Calculations on Si–Ge bond cleavage in SiH2F-GeH3 (a cluster model of SiGe) by HF in aqueous solution (plus 3 explicit H2O, etchant conc. 1 M, proceeding associatively) with ωB97M-V/C-PCM//B3LYP-D4 (remark: this method missed its lab check; ωB97M-V's barriers for Ge and SiGe are far above those from measured etch rates) yield an overall free-energy barrier ΔG‡ (25 °C, largest climb from the reactants or any earlier minimum) of 83.1 kJ/mol and a log10 of the reaction rate per bond in 1/s from the Eyring equation at 25 °C with 1 M etchant of -1.8.